Calculated properties

Compound & Space group & Method & Result \\
\hline
La2Rh4ZnSn3 & No. 115 & r2SCAN meta-GGA & states at the Fermi level per eV per atom of its element (La 5d) 0.95; states at the Fermi level per eV per atom of its element (La 4f) 0.11; states at the Fermi level per eV per atom of its element (Rh 4d) 0.56; states at the Fermi level per eV per atom of its element (Zn 3d) 0.014; states at the Fermi level per eV per atom of its element (Sn 5s) 0.042; states at the Fermi level per eV per atom of its element (Sn 5p) 0.59 \\
Ca3Au2Sn4 & No. 12 & r2SCAN meta-GGA & states at the Fermi level per eV per atom of its element (Ca 3d) 0.32; states at the Fermi level per eV per atom of its element (Au 5d) 0.065; states at the Fermi level per eV per atom of its element (Sn 5s) 0.080; states at the Fermi level per eV per atom of its element (Sn 5p) 0.34 \\